Sc2PBi in R-3m, neutral O interstitial, 28-atom cell, from the pure elements by r²SCAN+D3(BJ)-ATM → formation energy -1.76 eV
Mg2Sc2Ag3 in R-3m by HSE → density of states within about 0.2 eV of the Fermi level 0.419 states/eV per atom